* magnesium gallium telluride (MgGa2Te4) in No. 111: SOGGA (remark: without LO-TO splitting) highest optical phonon frequency at Γ 277 cm-1